With DFT (r2SCAN), we obtain for a random alloy of Y3.833Sc2.167WO12 (R-3) an E_f of -3.6 eV atom⁻¹. With r2SCAN+rVV10, we obtain for AcKS₃Sn (P2₁/m) an E_f of -1.6 eV atom⁻¹. With r2SCAN+rVV10, we obtain for mercury(II) iodide nitrate (Pnma) an E_f of -0.4 eV atom⁻¹. With DFT (r2SCAN), we obtain for Ir₃O₁₂Sr₅ (P-62m) an E_f of -2.1 eV atom⁻¹.